Simulation summary

CaZn2AlSi [I-4m2] by SevenNet-0 (machine-learned potential) -> elastic constant C44 15.41 GPa, Poisson's ratio (Hill average) 0.387, longitudinal speed of sound in a polycrystal 4.645 km/s, transverse speed of sound in a polycrystal 1.995 km/s, elastic Debye temperature 251.9 K
Cd5 S1 Se3 Te1 [R3m, No. 160] by PBEsol -> elastic constant C44 12.94 GPa, Poisson's ratio (Hill average) 0.364, longitudinal speed of sound in a polycrystal 3.557 km/s, transverse speed of sound in a polycrystal 1.643 km/s, elastic Debye temperature 180.3 K
N5 Ta2 V3 [P-6m2, No. 187] by PET-OMat-S (machine-learned potential) -> elastic constant C44 197.5 GPa, Poisson's ratio (Hill average) 0.218, longitudinal speed of sound in a polycrystal 7.958 km/s, transverse speed of sound in a polycrystal 4.778 km/s, elastic Debye temperature 740.2 K
Ga1 Ge1 Sb1 Se1 [P3m1, No. 156] by rVV10 -> elastic constant C44 16.41 GPa, Poisson's ratio (Hill average) 0.261